Calculated properties

formula, symmetry, system, functional, result
cubic FeGa4, Im-3m, "neutral iron antisite on the gallium site (FeGa), 25-atom cell", MS-B86bl, density of states N(E) averaged over approximately E_F ± 0.4 eV 0.429 states/eV per atom; spin polarization around the Fermi energy 29.01 %; total spin moment m_s of the cell 7.601 Bohr magnetons; largest atomic spin magnetic moment 2.012 Bohr magnetons
orthorhombic C3Nb3Ta, Cmcm, -, HSE06, density of states N(E) averaged over approximately E_F ± 0.4 eV 0.360 states/eV per atom
monoclinic Hf2Ni4Si4Zr, C2/m, "neutral nickel antisite on the silicon site (NiSi) (9-fold site), 33-atom cell", PBEsol, density of states N(E) averaged over approximately E_F ± 0.4 eV 0.498 states/eV per atom
rhombohedral CNb2Sb, R-3m, "germanium-on-antimony substitution (GeSb), 1 in 13", PBEsol, density of states N(E) averaged over approximately E_F ± 0.4 eV 0.640 states/eV per atom